Computed values

## ScNiGa2(010) slab (space group Cmcm), 18.9 Å thick
DFT (r2SCAN) results
work function Φ: 3.4 eV

## InTeS2(11-20) slab (space group R-3m), 7.5 Å thick
TASK results
remark: doubtful: the k-mesh, or the interpolation on it, may be too coarse
density of states N(E) averaged over approximately EF ± 0.2 eV: 0.252 states/eV per atom

## V3Mo5 (space group P4/mmm), substitutional titanium impurity at the vanadium site (site 2 of 2), x_Ti = 16.7%
hybrid DFT (HSE06) results
density of states N(E) averaged over approximately EF ± 0.4 eV: 0.551 states/eV per atom

## CaAgAl6 (space group P4/mmm), substitutional germanium impurity at the aluminum site (4-fold site), substitution level 1/24
DFT-PBEsol results
density of states N(E) averaged over approximately EF ± 0.4 eV: 0.278 states/eV per atom

## TiPt2Cu (space group P4/mmm), substitutional zinc impurity at the copper site, substitution level 1/8
BLYP results
density of states N(E) averaged over approximately EF ± 0.4 eV: 0.517 states/eV per atom

## Zn6Se4TeS (space group C222)
DD-r2SCANH results
computed bandgap energy: 2.6 eV

## yttrium(III) selenide (space group R-3c)
DFT (LDA) results
remark: doubtful: it includes the strain energy of another functional's geometry
ΔEf: -1.9 eV/atom

## TaV4Mo5 (space group P4/mmm), (110) surface, 8.7 Å film
hybrid DFT (HSE06) results
work function Φ: 4.7 eV

## PdNiAu6(100) slab (space group I4/mmm), 4.0 Å thick
hybrid DFT (HSE06) results
work function Φ: 5.1 eV

## Ti3Ru3Ir2PtSn3 (space group Imm2)
DFT-PBEsol results
longitudinal sound velocity vl (polycrystalline): 5.293 km s⁻¹
aggregate shear-wave velocity VS: 2.733 km s⁻¹
Debye temperature from elastic constants: 365.8 K

## cubic BaZrO3 (space group Pm-3m), Ti substituting for Zr, 1 in 8
vdW-DF3-opt2 results
energy of substitution: 1.1 eV

## V3WAl2C2(11-20) slab (space group P3m1), 7.3 Å thick
hybrid DFT (HSE06) results
work function Φ: 3.8 eV

## La2RhNi3Si4 (space group P-4m2), neutral oxygen at an interstitial site, periodic cell with 30 atoms
DFT (r2SCAN) results
density of states N(E) averaged over approximately EF ± 0.4 eV: 0.500 states/eV per atom

## Nb3W4Mo (space group P4mm), (110) surface, 11.2 Å film
HSEsol results
work function Φ: 4.8 eV

## KGaCr2O8 (space group C2/m), S substituting for O (site 1 of 3), 1 in 24
hybrid DFT (HSE06) results
computed widest DOS gap near the Fermi level EF: 2.742 eV
computed E_gap (HOMO-LUMO): 2.742 eV

## TaNbGe(001) slab (space group Pnma), 16.9 Å thick
DFT (r2SCAN) results
mean nearest-neighbour distance: 2.625 angstrom
film thickness measured between the outermost atomic centers: 15.29 angstrom
minimum nearest-neighbour distance: 2.587 angstrom